Calculated properties

DFT (r2SCAN) run on SC16 GaAs [Pa-3], Mo substituting for Ga, 1 in 16 finished: cell parameter a = 6.965 Å, mean dopant-site bond length (CN = 4) = 2.530 Å, change in average atomic volume = 0.148 %
r2SCAN+D3(BJ) run on TaSn2Se6 [C2/m] finished: V/N = 25.9 Å3/atom
DFT (r2SCAN) run on Ir4Cu3O12 [Im-3, #204], gold substitutional on copper, 1 in 6 finished: density of states within about 0.4 eV of the Fermi energy = 0.690 states/eV per atom
hybrid DFT (HSE06) run on AgInSn [P2/m, #10], neutral indium antisite on the tin site, 24-atom cell, from the pure elements (remark: doubtful: it includes the strain energy of another functional's geometry) finished: defect formation enthalpy ΔHf = -0.21 eV
DFT (r2SCAN) run on Ca2ScAg4Ge3 [P-4m2] finished: cell parameter a = 4.179 Å, lattice parameter c = 12.10 Å, crystallographic density Dx = 6.088 g/cc, mean nearest-neighbour distance = 2.735 Å, average distance from Ca to its 12 nearest neighbors = 3.288 Å
hybrid DFT (HSE06) run on GeSi2 [P2_1/m, #11], (100) surface plane, 11.0 Å film, hydrogen-capped finished: film thickness t between the outermost non-hydrogen atom centers = 9.578 Å, d_min (non-H atoms only) = 2.344 Å
DFT (r2SCAN) run on Cs2HfCl4Br2 [C2/m] finished: V/N = 33.1 Å3/atom
hybrid DFT (HSE06) run on ZrTaCoSi2 [I-4m2], (100) surface, 5.7 Å film finished: magnetic moment per atom = 0.13 μB/atom
DFT (PBEsol) run on orthorhombic barium disilicide, chlorine substitutional on silicon (site 1 of 3), 3.12% Cl finished: calculated ε(lowest unoccupied) − ε(highest occupied) = 0.136 eV
hybrid DFT (HSE06) run on Mg5Pd6Sn [P2/m, #10], (001) surface plane, 13.2 Å film finished: calculated E_gap = 0.00 eV
HISS run on lithium antimonate [R-3c, #167], (11-20) surface plane, 5.2 Å film finished: electron affinity = 4.91 eV
hybrid DFT (HSE06) run on LaCoPO [P4/nmm], (100) surface, 7.8 Å film (remark: doubtful: a missing or small moment may come from starting with too little spin, or none) finished: magnetic moment per atom = 0.00 μB/atom
DFT (PBEsol) run on NbFe4B2, (100) film, about 8 Å thick (on the ordered crystal's own axes), with Co for the outermost Fe finished: vacuum work function = 4.78 eV
DFT (PBEsol) run on Ba3Ru2NiO9 [P-3m1, #164], manganese substitutional on ruthenium, 1 in 4 (remark: not the ground state) finished: substitutional energy = -1.97 eV
DFT (PBEsol) run on KInH [R-3m], neutral In vacancy, 24-atom cell, from the pure elements finished: defect formation enthalpy ΔHf = 1.74 eV
DFT (r2SCAN) run on Pt9Sn2Bi [P4/mmm], neutral Pt vacancy (site 1 of 4), 24-atom cell, from the pure elements finished: defect formation enthalpy ΔHf = 0.22 eV
TM run on ZrPtSi [P6_3mc, #186], neutral silicon monovacancy, 36-atom cell, from the pure elements (remark: doubtful: it includes the strain energy of another functional's geometry) finished: defect formation enthalpy ΔHf = 3.42 eV
MACE-MPA-0 (machine-learned potential) run on VPd4Ni3Ge4 [Amm2, #38], neutral vanadium self-interstitial, 36-atom cell, from the pure elements finished: defect formation enthalpy ΔHf = 1.94 eV
DFT (r2SCAN) run on Mg5Pd [P4/mmm, #123], (110) surface plane, 9.1 Å film finished: mean nearest-neighbour distance = 2.890 Å, z_max − z_min of the slab's atomic positions = 6.893 Å, shortest interatomic distance d_min = 2.609 Å
rVV10 run on GaSBr [Pmn21] finished: shear modulus (VRH average) = 14.25 GPa, Young's modulus E in the Hill approximation = 35.50 GPa, ν_VRH = 0.246
DFT (r2SCAN) run on Ca2Cu3Ge [P6_3/mmc, #194], neutral germanium monovacancy, 36-atom cell finished: avg. 1NN radial relaxation around the defect (+ outward, − inward) = 0.017 Å, maximum host-atom displacement = 0.115 Å
PET-OMat-S (machine-learned potential) run on LuSc3Ge4 [Cm, #8] finished: compression modulus = 88 GPa
HISS run on MgZn2O3 [Cc, #9], (010) surface plane, 9.6 Å film (remark: doubtful: it includes the strain energy of another functional's geometry) finished: γ_surf = 1.28 J/m²
DFT (r2SCAN) run on BaCaMg [C2/m, #12], lead substitutional on magnesium, 1 in 12 finished: cell parameter a = 12.13 Å, lattice parameter b = 7.167 Å, lattice parameter c = 7.412 Å, mean dopant-site bond length (CN = 12) = 3.805 Å, change in average atomic volume = -0.999 %
PET-MAD-S 1.6 (machine-learned potential) run on PbCdSn2Te4 [P2/m, #10], gallium substitutional on lead, 1 in 4 finished: substitutional energy = 0.68 eV
r2SCAN+SOC run on Ru5Rh2Al7 [P2/m, #10], silver substitutional on ruthenium (site 2 of 3), 1 in 10 finished: density of states within about 0.4 eV of the Fermi energy = 0.463 states/eV per atom
hybrid DFT (HSE06) run on TiGaF6 [R-3], Co substituting for Ti, 1 in 4 finished: density of states within about 0.4 eV of the Fermi energy = 0.131 states/eV per atom, spin polarization near the Fermi level = 100 %, net μ_spin per cell = 5 μ_B, largest local spin magnetic moment μ_spin = 2.756 μ_B
BEEF-vdW run on Ti2TaMo3 [P4mm], (110) surface, 6.7 Å film finished: density of states within about 0.2 eV of the Fermi energy = 1.063 states/eV per atom
DFT (r2SCAN) run on Ba2LaRuO6 [P-1, #2], neutral oxygen monovacancy (site 2 of 3), 30-atom cell (remark: not the ground state) finished: maximum host-atom displacement = 0.951 Å
PET-OMat-S (machine-learned potential) run on ordered Mg0.25Zn0.75LaSn [C2/m, #12] finished: compression modulus = 53 GPa
TM run on MgPd7As2Te2 [I4/mmm, #139], neutral tellurium antisite on the palladium site (6-fold site), 24-atom cell finished: density of states within about 0.4 eV of the Fermi energy = 0.398 states/eV per atom
PBEsol+DMFT run on Pd3Ag8 [C2/m, #12] finished: largest local d moment surviving at long times in the paramagnet = 0.008 μ_B, maximum instantaneous local moment of a d shell = 0.542 μ_B, effective mass enhancement = 1.005